Computed values

formula, symmetry, case, theory, remark, ionization potential [eV]
Sb2SeTe2, R3m, "2D form, 3 layers", PBE+D3(BJ), doubtful, 4.23
monoclinic HfO2, P21/c, "(010)-oriented surface, 10.3 Å film", DFT-PBE, -, 3.63
InGaS2, R3m, "2D form, 3 layers", DFT (LDA), doubtful, 5.28
Ag2S, Cmcm, "(100) surface, 9.3 Å film", DFT (LDA), -, 5.85